DFT results

At the r2SCAN+rVV10 level, Cs4CuAgAs2 in C2/m shows an As quadrupolar coupling constant CQ (absolute value) of 47.5 MHz and a max. NQR freq. (As) of 24.4 MHz.